Simulation summary

B3LYP-D4/C-PCM with no outer waters predicts that aqueous [MoO3(C2H4NO2)(C2H5NO2)]⁻ (distorted octahedral, singlet, ligand bound by 1 amine N and 2 carboxyl O, protonated at amine N; ligand, in any protonation state: glycinate) has a highest harmonic wavenumber of 3561 cm-1. r²SCAN + SOC + Boltzmann transport with a constant relaxation time gives Pd2Al (Pnma) (r2SCAN structure, axes b < a < c) (remark: the same calculation in r2SCAN missed its lab check on Hall coefficients for a constant mean free path; the mean Hall coefficient's sign depends on the scattering that is assumed) an ordinary weak-field Hall coefficient at 295 K (negative if electron-like) (field along a) of 1.88 ×10⁻¹⁰ m³/C, an ordinary weak-field Hall coefficient at 295 K (negative if electron-like) (field along b) of -0.155 ×10⁻¹⁰ m³/C, an ordinary weak-field Hall coefficient at 295 K (negative if electron-like) (field along c) of 2.18 ×10⁻¹⁰ m³/C and an ordinary weak-field Hall coefficient at 295 K (negative if electron-like) (averaged over directions) of 1.30 ×10⁻¹⁰ m³/C. ωB97M(2)//PBE0-D3(BJ) predicts that the gas-phase reaction Al(CH3)2Cp → Al(CH3)2 + Cp (remark: not checked against measurements) has a reaction enthalpy at 298 K of 343.0 kJ/mol. one-shot HSE06 on r²SCAN+rVV10 orbitals and geometries gives a freestanding ZrO2 membrane with (110) faces and 6 cation layers, derived from the tetragonal P42/nmc polymorph (planes indexed in a 3.6 × 3.6 × 5.2 Å lattice, strained by +1.5% along both in-plane axes, bare surfaces, constrained to retain its symmetry) (remark: this method missed its lab check; keeps its phase only while its symmetry is held; the k-mesh can miss a band edge) an ionisation energy (from the bulk band edge, mean of both faces) of 8.68 eV. ωB97M-V/SMD//B3LYP-D4 predicts that Ga–As bond cleavage in GaCl2(H2O)-AsH2 (a cluster model of GaAs) by HBr in aqueous solution (reactants plus 3 explicit H2O, preformed etchant complex conc. 1 M, incoming group attaches to the metal first) (remark: this method missed its lab check; includes the metal's uptake of water; the metal may hold too few waters) has a Gibbs energy of the reactant complex relative to the separated reactants (25 °C) of 10.0 kJ/mol, a Gibbs energy of the first transition state relative to the separated reactants (H transfer, 25 °C) of 47.2 kJ/mol, a Gibbs energy of the first intermediate relative to the separated reactants (with the bond whole and no new group other than water on the metal, 25 °C) of 15.5 kJ/mol, a Gibbs energy of the second transition state relative to the separated reactants (Ga-Br forms, 25 °C) of 31.8 kJ/mol, a Gibbs energy of the second intermediate relative to the separated reactants (with the bond whole and a new group other than water on the metal, 25 °C) of 8.3 kJ/mol and a Gibbs energy of the product complex relative to the separated reactants (25 °C) of -20.5 kJ/mol. r²SCAN+rVV10 predicts that the reaction Si-CH3 + HCl → Si-Cl + CH4 of one molecule with one Si-CH3 bond in organosilica glass (SiCOH) with Si:CH3 = 3:1 (model composition Si30C10O55H30) (at one 1.84 Å bond picked for a low product, with the attacked Si bonded to 3 O and 1 C, and the leaving C to 3 H and 1 Si at angles of 111°, 111° and 111° to the bond, before the molecule comes) (remark: the glass is a bond-switching model) has a Bader charge of the attacked Si of 3.16 e and a Bader charge of the leaving C of -0.76 e. rev-vdW-DF2 predicts that CH3CHCHC* on Ru(10-15) has a shortest bond from adsorbate C to surface Ru of 2.04 Å, a longest C-C bond length within the adsorbate of 1.51 Å and a longest C-H bond length within the adsorbate of 1.12 Å. PBEsol gives the band of the umbrella of SiH3 bonded to O (one mode per cell) at the reacting site before the step O-H* + O-SiH3* → (O)2SiH2* + H2 (earlier: SiH3(NiPr2) binds at O-H and loses NiPr2 as HNiPr2) on amorphous SiO2 with 4.1 OH per nm² (1.5 nm² cell) (remark: such values missed their lab check in r2SCAN+rVV10; one small patch, and a learned potential made the glass) a harmonic wavenumber of 918 cm-1. LDA predicts that layered hexagonal (held flat) Ga0.75Sc0.25N with Y on 4.17% of the cation sites (stress-free, one quasi-random Ga34Sc12Y2N48 cell) (remark: not checked against measurements) has an energy relative to the wurtzite phase of 224.6 meV per formula unit. ωB97X-D3(BJ) predicts that gaseous TiF4(C2H4)⁻ (doublet, in loosely held pieces, anion of: (ethylene)tetrafluorotitanium) has a zero-point energy of 1.632 eV. HSE06//r²SCAN+rVV10 predicts that the reaction 1/2 H2(g) → H(surface) on initially unpassivated silicon (111), 2×2 adatom model with rest atoms, after adsorbing 11.7 hydrogen atoms per nm² (A = 1.53 nm² per surface cell) (remark: r2SCAN+rVV10 missed its lab check on metals; a rebuilt layer, which a real surface needn't reach) has a mean reaction energy (from zero up to this coverage) of -0.74 eV and a mean reaction energy (from 10.4 per nm² up to this coverage) of -0.14 eV. LAK on r²SCAN geometries predicts that a Ga atom (bonded to 5 O; 3.87 Å from the defect) at an O vacancy holding one H (charge +1; as H on metal; the missing O was bonded to 2 Ga and 1 Zn; nearest metals Ga at 1.9 Å, Ga at 2.0 Å, Ga at 3.2 Å, Ga at 3.3 Å and Zn at 3.5 Å) in a-GaZnO (Ga:Zn = 5:1) (remark: such values missed their lab check; a learned potential made the glass) has a quadrupole coupling C_Q of ⁷¹Ga of 8.0 MHz.